Within RPBE, neutral Ga_In (site 2 of 2) in ScIn2GaO6 (space group R3) (40-atom cell, chemical potentials of the pure elements) (remark: doubtful: it includes the strain energy of another functional's geometry) is found to have a defect formation energy of -0.48 eV.